First-principles data

Rb<sub>2</sub>Co[B<sub>6</sub>O<sub>7</sub>(OH)<sub>6</sub>]<sub>2</sub>·4H<sub>2</sub>O (space group P-1); r2SCAN+U; absolute difference between majority- and minority-spin VBM energies: 0.26 eV; energy separation between the spin-up and spin-down conduction band minima: 1.30 eV
ScP<sub>2</sub>O<sub>7</sub> (space group P2<sub>1</sub>); DFT (r2SCAN); absolute difference between majority- and minority-spin VBM energies: 0.44 eV; energy separation between the spin-up and spin-down conduction band minima: 5.49 eV
ZnNi<sub>7</sub>Fe<sub>16</sub>O<sub>32</sub> (space group P1); r2SCAN+U; absolute difference between majority- and minority-spin VBM energies: 0.59 eV; energy separation between the spin-up and spin-down conduction band minima: 0.64 eV
BaSrEuBiO<sub>6</sub> (space group P-1); DFT (r2SCAN); absolute difference between majority- and minority-spin VBM energies: 0.90 eV; energy separation between the spin-up and spin-down conduction band minima: 1.40 eV
WSb3(PO4)6 (space group R3); r2SCAN+U; absolute difference between majority- and minority-spin VBM energies: 0.77 eV; energy separation between the spin-up and spin-down conduction band minima: 0.53 eV
Sr<sub>6</sub>YFe(BO<sub>3</sub>)<sub>6</sub> (space group R-3); r2SCAN+U; absolute difference between majority- and minority-spin VBM energies: 0.15 eV; energy separation between the spin-up and spin-down conduction band minima: 2.84 eV
YCrSnO<sub>6</sub> (space group Cc); r2SCAN+U; absolute difference between majority- and minority-spin VBM energies: 0.40 eV; energy separation between the spin-up and spin-down conduction band minima: 1.28 eV
AmS<sub>2</sub>O<sub>9</sub> (space group P-1); DFT (r2SCAN); absolute difference between majority- and minority-spin VBM energies: 0.02 eV; energy separation between the spin-up and spin-down conduction band minima: 0.84 eV
LiCoP3O9 (space group P212121); r2SCAN+U; absolute difference between majority- and minority-spin VBM energies: 0.64 eV; energy separation between the spin-up and spin-down conduction band minima: 1.43 eV
K<sub>8</sub>Co<sub>3</sub>O<sub>8</sub> (space group C2/m); r2SCAN+U; absolute difference between majority- and minority-spin VBM energies: 0.65 eV; energy separation between the spin-up and spin-down conduction band minima: 0.55 eV
zinc iron oxide (space group P3m1); r2SCAN+U; absolute difference between majority- and minority-spin VBM energies: 0.07 eV; energy separation between the spin-up and spin-down conduction band minima: 0.10 eV
Li5Ti2V5O12 (space group P1); r2SCAN+U; absolute difference between majority- and minority-spin VBM energies: 0.10 eV; energy separation between the spin-up and spin-down conduction band minima: 0.34 eV
Sr<sub>2</sub>MnV<sub>2</sub>O<sub>8</sub>(OH) (space group P2<sub>1</sub>); r2SCAN+U; absolute difference between majority- and minority-spin VBM energies: 1.21 eV; energy separation between the spin-up and spin-down conduction band minima: 1.40 eV
CsPuVI<sub>6</sub> (space group P312); r2SCAN+U; absolute difference between majority- and minority-spin VBM energies: 0.82 eV; energy separation between the spin-up and spin-down conduction band minima: 1.75 eV
K<sub>3</sub>Sr<sub>2</sub>UO<sub>6</sub> (space group C2/m); r2SCAN+U; absolute difference between majority- and minority-spin VBM energies: 1.48 eV; energy separation between the spin-up and spin-down conduction band minima: 0.22 eV
PuHfF<sub>7</sub> (space group P2<sub>1</sub>); r2SCAN+U; absolute difference between majority- and minority-spin VBM energies: 4.11 eV; energy separation between the spin-up and spin-down conduction band minima: 1.56 eV
V<sub>3</sub>OF<sub>7</sub> (space group C222<sub>1</sub>); r2SCAN+U; absolute difference between majority- and minority-spin VBM energies: 3.62 eV; energy separation between the spin-up and spin-down conduction band minima: 1.31 eV
CaMnO(AsO<sub>4</sub>) (space group P2<sub>1</sub>2<sub>1</sub>2<sub>1</sub>); r2SCAN+U; absolute difference between majority- and minority-spin VBM energies: 1.11 eV; energy separation between the spin-up and spin-down conduction band minima: 1.24 eV
Sr2Eu(PO4)2 (space group R-3m); DFT (r2SCAN); absolute difference between majority- and minority-spin VBM energies: 5.01 eV; energy separation between the spin-up and spin-down conduction band minima: 0.29 eV
BiCrI<sub>6</sub> (space group C2); r2SCAN+U+rVV10; absolute difference between majority- and minority-spin VBM energies: 0.08 eV; energy separation between the spin-up and spin-down conduction band minima: 1.71 eV
GdY<sub>3</sub>V<sub>4</sub>O<sub>16</sub> (space group C222); DFT (r2SCAN); absolute difference between majority- and minority-spin VBM energies: 0.00 eV; energy separation between the spin-up and spin-down conduction band minima: 0.03 eV
Rb<sub>2</sub>KFeF<sub>6</sub> (space group Fm-3m); r2SCAN+U; absolute difference between majority- and minority-spin VBM energies: 1.02 eV; energy separation between the spin-up and spin-down conduction band minima: 2.33 eV
K<sub>2</sub>Sr<sub>2</sub>NpO<sub>6</sub> (space group C2/m); r2SCAN+U; absolute difference between majority- and minority-spin VBM energies: 0.20 eV; energy separation between the spin-up and spin-down conduction band minima: 0.12 eV
LaCrF6 (space group R-3m); r2SCAN+U; absolute difference between majority- and minority-spin VBM energies: 1.67 eV; energy separation between the spin-up and spin-down conduction band minima: 0.05 eV